DFT results

[HSEsol] orthorhombic elemental lithium (Li) (Immm), Hf at a substitutional site, 1 in 48: density of states within about 0.4 eV of the Fermi level = 0.426 states/eV per atom
[r²SCAN] trigonal LaAuAsH (P3m1), Ge replacing As, 1 in 8: calculated widest gap near the Fermi level = 0.289 eV, calculated gap between filled and empty levels = 0.000 eV
[SOGGA] orthorhombic La2Zn7Ag (Amm2): calculated band gap = 0.00 eV
[MVS] α-osmium tetraphosphide(010) surface, 14.0 Å film: ionization energy = 5.85 eV